Sr2LuIn3O8 in R-3m by vdW-DF-cx => calculated smallest direct gap 2.062 eV
CaMgLa2O5 in Immm by r²SCAN => calculated smallest direct gap 3.364 eV